Calculated properties

r2SCAN meta-GGA run on monoclinic BiSb3O2S4 [Cm] finished: mass density = 5.288 g cm⁻³, nearest-neighbor distance averaged over all atoms = 2.322 angstrom, a = 11.18 angstrom, length of lattice vector b = 4.069 angstrom, unit-cell parameter c = 10.34 angstrom, interaxial angle β in the conventional cell = 101.3 deg
r2SCAN meta-GGA run on stannite Cu2ZnGeS4, Sn at the S position, 12.5% Sn finished: computed energy gap between occupied and unoccupied states = 0.000 eV
PET-OMAD-S (machine-learned potential) run on SrRh2Bi2 [P21/m], (010) surface, 4.7 Å film finished: surface energy per unit area = 0.57 J m-2
MS2 run on HfGeO4 [C2/c], neutral O interstitial, 24-atom cell, from the pure elements (remark: doubtful: it includes the strain energy of another functional's geometry) finished: defect formation enthalpy ΔH_f = 2.17 eV
TASK run on tetragonal Co5NiSe8 [I-4m2], neutral Co vacancy (4-fold site), 28-atom cell finished: near-Fermi-level density of states (DOS, window half-width ≈ 0.4 eV) = 0.587 states/eV per atom
HSE06 hybrid DFT run on orthorhombic Ca3CrN3 [Cmcm], (001)-oriented surface, 12.5 Å film finished: computed energy band gap = 1.14 eV
r2SCAN meta-GGA run on monoclinic Ba2SrPd9 [C2/m], neutral Ba vacancy, 36-atom cell, from the pure elements finished: defect formation enthalpy ΔH_f = 2.86 eV
PET-MAD-S 1.6 (machine-learned potential) run on monoclinic LiPoO2Br [P21/m], (010)-oriented surface, 4.1 Å film finished: surface energy per unit area = 0.38 J m-2
DFT (PBEsol) run on NiAgIn2 [Imm2], (010) surface, 8.6 Å film (remark: doubtful: the cells may differ in a second way, such as a distortion that only some of them made, so their differences needn't come from the stated change) finished: surface energy per unit area = 1.04 J m-2
r2SCAN meta-GGA run on tetragonal Ti2V2Ir [I4/mmm], (110)-oriented surface, 8.6 Å film finished: surface energy per unit area = 2.39 J m-2
MACE-MPA-0 (machine-learned potential) run on hexagonal AlTiSiN [P63mc] (remark: doubtful: it relaxed to a cell whose proportions differ from the given one's by over 8%) finished: lowest optical phonon frequency at Γ (imaginary shown as negative) = 27.36 cm^-1
r2SCAN+rVV10 run on rhombohedral CdZn5S5Se [R3], neutral Cu in an interstitial position, 24-atom cell, from the pure elements (remark: doubtful: it includes the strain energy of another functional's geometry) finished: defect formation enthalpy ΔH_f = 2.86 eV
DFT (PBEsol) run on Ti3CrCuTe8 [R3m] finished: total magnetic moment per atom = 0.23 μB per atom
EV93 run on tetragonal Rb2CuF5 [P4/mmm] finished: largest atomic spin magnetic moment = 0.966 Bohr magnetons
r2SCAN meta-GGA run on hexagonal delafossite ScCuO2, Re at the Sc position, 12.5% Re finished: computed maximum bandgap in the neighbourhood of the Fermi energy = 0.956 eV, computed energy gap between occupied and unoccupied states = 0.000 eV; vs measured: undoped ScCuO2 (phase not stated): optical gap = 3.3 eV
HSE06 hybrid DFT run on tetragonal Hf2NbCN2 [I4mm], (110)-oriented surface, 9.0 Å film finished: work function φ = 2.62 eV